Computed values

r2SCAN meta-GGA predicts that Mo3Rh2Cu3 in R32 has a unit-cell parameter a of 7.184 angstrom, a c lattice constant of 7.447 angstrom, a mass density of 10.24 g/cc and a mean NN distance of 2.520 angstrom.